Computed values

When the (11-20) surface of Sr3SSe2 (space group P-3m1) (10.8 Å film) is calculated with DFT (LDA), the valence band maximum below the vacuum level is 3.8 eV.

When a sheet of TeS2 (space group C2) (2 layers) is calculated with TASK, the calculated minimum direct band gap is 2.695 eV.